rhombohedral VMgSe2 (space group R-3m, #166) was studied in DFT (r2SCAN), where its ΔEf equals -1.20 eV per atom. trigonal Fe2Mg5O8 (space group P-3m1, #164) was studied in DFT (r2SCAN), where its ΔEf equals -2.49 eV per atom.